{"compound": "Ta4CuGe", "space_group": "I422", "method": "DFT (r2SCAN)", "shear modulus [GPa]": 134, "Young's modulus [GPa]": 333, "Poisson ratio": 0.25, "density [g/cm³]": 14.6, "hydrostatic bulk modulus [GPa]": 218, "universal anisotropy index": 0.13}
{"compound": "NbSbTe4", "space_group": "Cmc2_1", "method": "r2SCAN+rVV10", "nearest neighbours (Nb–Te) [Å]": 2.87, "nearest neighbours (Sb–Te) [Å]": 2.90}
{"compound": "LaY3In4", "space_group": "Pmma", "method": "DFT (r2SCAN)", "magnetisation [T]": 0.015, "spin polarisation at Fermi level [%]": -7}
{"compound": "TlFeUSe3", "space_group": "Cmcm", "method": "hybrid DFT (HSE06)", "calculated band gap [eV]": 0.00}